First-principles data

With r²SCAN, we obtain for La3Y4 (I4/mmm, No. 139) a volume of 35.7 Å³ per atom. Calculations on CN2OTi4 (P2/m, No. 10) with r²SCAN yield a volume of 9.7 Å³ per atom.